r²SCAN run on MnB [Cmcm], Lu substituting for Mn, 8.33% Lu finished: mean density of states in a window of roughly ±0.4 eV centred on EF = 0.383 states/eV per atom, DOS spin polarization near EF = 1.40 %, total magnetization of the cell = 23.3 μB, highest spin moment of any atom = 2.354 μB